First-principles data

Calculations on Y2IrPd (space group P4/mmm) with r2SCAN meta-GGA yield a volume-normalized absorption cross section of a small nanosphere in water (400–700 nm) of 26 μm²/μm³ and a volume-normalized absorption cross section of a small nanosphere in water (700–1350 nm) of 6.1 μm²/μm³.

With r2SCAN meta-GGA, we obtain for LaNi3As2 (space group C2/m) a volume per atom of 16.2 Å^3/atom.

Calculations on thiospinel Ni2CoS4 with r2SCAN + spin-orbit coupling yield a spin magnetisation of 0.08 T.

Calculations on SrCa2Ag2Al7 (space group R-3m) with r2SCAN meta-GGA yield an unscreened Drude plasma energy of 4.61 eV, a lowest bare plasma energy over all polarisations of 3.32 eV, a lowest plasmon frequency of 12.57 eV, a localised surface plasmon Q factor (−ε1/ε2) for 633 nm light of 0.33, a solar absorptance αs (opaque) of 35 % and a T_vis of a 10 nm film of 22 %.